## CaAg$_{2}$SnTe$_{4}$ (I$\bar{4}$2m, #121)
HSE06 results
effective mass of electrons: 0.20 mₑ

## ordered CdSnAs$_{0.5}$Sb$_{1.5}$ (C2, #5), (100)-plane biaxial strain: -0.75%
SG4 results
strain-induced change in total energy: 0.663 meV/atom
average in-plane stress (σ$_{xx}$ + σ$_{yy}$)/2 (tensile > 0): -0.385 GPa

## Nb$_{3}$Co$_{4}$Al (P4/mmm, #123)
rev-vdW-DF2+SOC results
DOS within ~0.2 eV of E$_{F}$: 0.670 states/eV per atom

## Ni$_{2}$AuZn (I4/mmm, #139)
AM05 results
remark: doubtful: the average over energy may be far from the value at the Fermi level itself, and can even change the other way
DOS within ~0.2 eV of E$_{F}$: 0.904 states/eV per atom

## Na$_{5}$InF$_{8}$ (I$\bar{4}$, #82)
WC results
effective mass of electrons: 0.60 mₑ

## MgPbZnSe3 (P3m1)
PBEsol results
ΔH$_{f}$: -0.70 eV/atom

## Hf$_{2}$ZrCo (Cmc2$_{1}$, #36), uniaxial [100] strain of -0.8%
r2SCAN-L results
DOS within ~0.2 eV of E$_{F}$: 1.239 states/eV per atom

## Pt$_{3}$CuAl$_{4}$ (Pmmm, #47)
HSE06 results
DOS within ~0.2 eV of E$_{F}$: 0.174 states/eV per atom

## SbBSe (R-3m)
rev-vdW-DF2 results
DOS within ~0.2 eV of E$_{F}$: 0.139 states/eV per atom

## FeIr$_{6}$Cu (P4/mmm, #123), uniaxial [110] strain of -2.4%
HSE06 results
theoretical bandgap energy: 0.00 eV

## ordered In$_{0.2}$Ga$_{0.4}$Al$_{0.4}$P (C222$_{1}$, #20)
PBEsol results
remark: doubtful: it relaxed to a cell whose proportions differ from the given one's by over 8%
directional harmonic mean hole mass ⟨1/m$_{h}$*⟩⁻¹: 0.288 mₑ
E − E(I$\bar{4}$m2 ordering): -4.031 meV/atom

## Al$_{4}$BSb$_{5}$ (I$\bar{4}$m2, #119)
r2SCANh results
theoretical bandgap energy: 0.89 eV

## Hf$_{2}$ZrS$_{4}$Se$_{2}$ (P$\bar{3}$m1, #164)
rev-vdW-DF2 results
ΔH$_{f}$: -1.60 eV/atom

## C$_{2}$Cl$_{3}$N (Cmc2$_{1}$, #36), at p = 3 GPa
r2SCAN+D3(BJ) results
volume: 17.2 Å3/atom

## VRh$_{2}$ (I4/mmm, #139), with the lattice vectors of CrRh$_{2}$
MACE-MPA-0 (machine-learned potential) results
Hill shear modulus: 105.8 GPa
modulus of elasticity (Hill average): 277.9 GPa
C$_{11}$: 437.7 GPa
C$_{12}$: 122.6 GPa
C$_{13}$: 181.3 GPa
C$_{33}$: 388.8 GPa

## TlMnF6 (R-3)
PBEsol results
net magnetic moment μ: 0.39 μB/atom

## Ti$_{4}$ZnSiC$_{2}$ (P$\bar{6}$m2, #187)
HSE06 results
remark: doubtful: it includes the strain energy of another functional's geometry
ΔH$_{f}$: -0.80 eV/atom

## Ba$_{3}$Ta$_{2}$CrO$_{9}$ (P$\bar{3}$m1, #164), uniaxial [0001] strain of +1%
r2SCAN-L results
theoretical bandgap energy: 0.00 eV

## Fe$_{5}$Al$_{3}$ (Cmmm, #65), uniaxial [001] strain of +0.75%
WC results
theoretical bandgap energy: 0.00 eV

## Sc2Si4O11 (P-1)
rev-vdW-DF2 results
ΔH$_{f}$: -3.06 eV/atom

## In2AsSb (Aem2)
r2SCAN results
ΔH$_{f}$: -0.30 eV/atom

## Ru$_{2}$Co$_{2}$Ni$_{5}$ (C2/m, #12)
MACE-MPA-0 (machine-learned potential) results
volume: 11.7 Å3/atom

## Ni$_{7}$Pt$_{2}$ (P$\bar{6}$2m, #189)
PBEsol results
transverse elastic wave velocity in the polycrystal: 1.928 km s⁻¹
Debye temperature derived from elastic moduli: 285.6 K

## Sr4MgZn3Ge4 (C2/m)
r2SCAN results
theoretical bandgap energy: 0.00 eV

## RbKMg$_{2}$BiSb (Amm2, #38)
PBEsol results
effective mass of electrons: 0.10 mₑ

## C3H6CrN2O6 (P21/m)
r2SCAN+rVV10 results
density ρ: 2.027 g/cm³
average distance from each atom to its closest neighbor: 1.194 Å
cell length a: 7.486 Å
b: 6.347 Å
unit cell dimension c: 8.143 Å
lattice angle β of the conventional cell: 112.5 °

## LaFe$_{4}$Al$_{8}$ (I4/mmm, #139), (001)-plane biaxial strain: -1.5%
r2SCAN+rVV10 results
DOS within ~0.4 eV of E$_{F}$: 0.508 states/eV per atom
spin polarization ratio near the Fermi energy: -41.65 %
largest atomic spin magnetic moment: 1.984 Bohr magnetons

## ordered GaSe$_{0.5}$S$_{0.5}$ (Cm, #8), uniaxial [100] strain of -2%
rev-vdW-DF2 results
remark: doubtful: it relaxed to a cell whose proportions differ from the given one's by over 8%
volume: 23.5 Å3/atom

## Zr$_{2}$TiRh$_{3}$ (Immm, #71)
r2SCAN results
distance from Ti to its farthest first-shell neighbor: 2.693 Å

## ordered Ag$_{2}$ZnSn$_{0.5}$Si$_{0.5}$O$_{4}$ (P1, #1), (100)-plane biaxial strain: -2.4%
r2SCAN results
volume: 13.7 Å3/atom

## Ba$_{2}$Ir$_{2}$Al$_{7}$Sn (P2/m, #10)
HSE06 results
volume: 21.8 Å3/atom

## CrPdP (P$\bar{6}$2m, #189), all spins aligned parallel
OFR2 results
DOS within ~0.2 eV of E$_{F}$: 0.252 states/eV per atom
spin polarization ratio near the Fermi energy: 42.05 %
largest atomic spin magnetic moment: 3.253 Bohr magnetons